{"formula": "perovskite-type SrHfO3 in which lanthanum replaces 1 of the strontium atoms and nitrogen replaces 1 of the oxygen atoms in 8 formula units", "case": "most stable configuration found, stress-free, Pm symmetry", "xc": "r2SCAN+rVV10", "remark": "not checked against measurements", "N weight at the valence band maximum (VBM)": 0.43, "O weight at the valence band maximum (VBM)": 0.39, "Hf weight at the valence band maximum (VBM)": 0.15, "CBM Hf fraction": 0.77, "CBM Sr fraction": 0.08, "CBM La fraction": 0.07}
{"formula": "perovskite-phase CaTiO3 with 2 nitrogen substituted for oxygen and 1 oxygen vacancy for every 8 formula units", "case": "most favorable arrangement found, P1 symmetry, no external stress", "xc": "r2SCAN+rVV10", "remark": "not checked against measurements", "N weight at the valence band maximum (VBM)": 0.45, "O weight at the valence band maximum (VBM)": 0.41, "Ti weight at the valence band maximum (VBM)": 0.10, "CBM Ti fraction": 0.95}